Task: estimate the optB86b-vdW result for orthorhombic S1 Si1 [Pnma, no. 62].
Answer: ΔE_f -0.3 eV atom⁻¹

Task: estimate the r2SCAN result for monoclinic Rh2 Ru3 [P2₁/m, no. 11].
Answer: net magnetic moment μ 0.0 μ_B/atom

Task: estimate the G0W0@r2SCAN result for hexagonal InGaO3 [P63/mmc].
Answer: computed smallest vertical QP gap minus fundamental QP gap (G₀W₀ without e–h interaction) 0.30 eV

Task: estimate the HSE06 result for hexagonal BaTiO3 [P63/mmc].
Answer: computed bandgap energy 3.4 eV
As measured, BaTiO3 (tetragonal, P4mm) has a band gap of 3.2 eV.

Q: What does r2SCAN give for BaCu3O4 [Cmmm]?
A: The crystallographic density D_x is 5.45 g/cm3, the E_compound − E_competing phases is 11 meV/atom and the cohesive energy (E_coh) is 4.44 eV atom⁻¹.

Task: estimate the r2SCAN+U result for triclinic Fe2 Mg2 O24 P5 Ti2 V1 [P1, no. 1].
Answer: ΔE_f -2.6 eV atom⁻¹

Q: What does r2SCAN0 give for triclinic Ca16 Hf1 O48 Zr15 [P1̄, no. 2]?
A: The net magnetic moment μ is 0.0 μ_B/atom.

Q: What does r2SCAN give for trigonal Al1 La2 Pt6 [P3̄m1, no. 164]?
A: The crystallographic density D_x is 14.32 g/cm3, the E_compound − E_competing phases is 15 meV/atom, the cohesive energy (E_coh) is 6.17 eV atom⁻¹ and the DOS at E_F is 0.27 per eV per atom.

Task: estimate the HSE06 result for monoclinic Bi2 In4 S9 [P2₁/m, no. 11].
Answer: HSE06 bulk modulus 20 GPa, elastic shear modulus μ at the HSE06 level 16 GPa and Young's modulus E from the HSE06 hybrid functional 38 GPa

Task: estimate the r2SCAN result for a (031)-oriented orthorhombic Y₃Ge₅ surface (remark: on the first side of (031), next to Ge and Y).
Answer: r²SCAN barrier height ΔE‡ for dissociating adsorbed H₂ 0.33 eV, dissociative adsorption barrier of gas-phase H₂ (r2SCAN) 0.116 eV, r2SCAN dissociative adsorption energy of H₂ (adjacent fragments) -0.11 eV and energy of the H₂ dissociation transition state with the r2SCAN functional 0.12 eV

Q: What does HSE06 give for Cs₂AgSbCl₆ double perovskite?
A: The computed bandgap energy is 2.1 eV.

Q: What does r2SCAN+rVV10 give for tetragonal Se1 Sn1 Y2 [I4₁/amd, no. 141]?
A: The shear modulus is 42 GPa and the modulus of elasticity in tension is 104 GPa.

Task: estimate the r2SCAN result for orthorhombic La3 Mg3 Y2 [Immm, no. 71].
Answer: ΔE_f -0.1 eV atom⁻¹

Task: estimate the the study of a defect (r2SCAN, against HSE06's band edges) result for a Zn-on-In substitution (ZnIn) in orthorhombic In1 S1 [Pnnm, no. 58].
Answer: ΔH_f of the defect at E_F = E_VBM + E_g/2 in its most favorable growth limit 1.12 eV

Task: estimate the derived from HSE06, and from the study of doping limits (r2SCAN, against HSE06's band edges) result for scheelite-type SrCrO₄.
Answer: separation of the n-type and p-type Fermi-level pinning energies 2.76 eV

Q: What does derived from a search for surface states (r2SCAN) give for cubic Ho3 O6 Sc1 [Ia3̄, no. 206] (remark: 4f levels left out)?
A: The semilocal E_g(surface)/E_g(bulk) is 84 %.

Task: estimate the r2SCAN result for orthorhombic Ca1 Nb2 O4 [Pbcm, no. 57].
Answer: shear modulus 88 GPa and modulus of elasticity in tension 224 GPa

Task: estimate the self-consistent phonons (a learned potential corrected by r2SCAN, on DFT's structure as the potential relaxed it when warm) result for body-centered cubic Ag₃PO₄ (temperature: 300).
Answer: anharmonicity measure σ^A at 300 K without zero-point motion (SCPH, r2SCAN-corrected potential) 0.30

Q: What does r2SCAN give for the (10-11) surface of Zr4Zn3 [P6/mmm]?
A: The WF is 3.5 eV.

Q: What does PBEsol give for a (101)-oriented tetragonal Th2 Tl1 surface [I4/mcm, no. 140]?
A: The specific surface energy is 1.2 J/m².

Task: estimate the r2SCAN+rVV10 result for the (331) surface of Li2AuGe [F-43m].
Answer: specific surface energy 0.9 J/m²

Task: estimate the r2SCAN result for a (010)-oriented orthorhombic CaVO₃ surface.
Answer: adsorption energy of the undissociated H₂ molecule with the r²SCAN meta-GGA -0.10 eV

Task: estimate the r2SCAN result for triclinic Ir1 O16 Zn7 [P1, no. 1].
Answer: bulk modulus B 154 GPa

Task: estimate the r2SCAN+D4 result for orthorhombic Bi4 S3 Se3 [Pmc2₁, no. 26].
Answer: volume per atom 27 A^3/atom